DFT results

r²SCAN gives Bi2Ti2O7 in C2/m a percent change in lattice parameter a per 1% change in volume of -0.09, a relative change in lattice constant b (%) for a volume expansion of 1% of 1.11 and an axial strain εc (%) at a volume strain of 1% of 0.01. r²SCAN predicts that La3BiO7 in Cmcm, #63 has a root-mean-square displacement of lanthanum atoms along a at 298 K of 0.073 Å, a √⟨u_b²⟩ of La at 298 K of 0.091 Å, a root mean square atomic displacement (La, ∥ c, 298 K) of 0.071 Å, a root-mean-square displacement of bismuth atoms along a at 298 K of 0.057 Å, a √⟨u_b²⟩ of Bi at 298 K of 0.065 Å and a root mean square atomic displacement (Bi, ∥ c, 298 K) of 0.055 Å.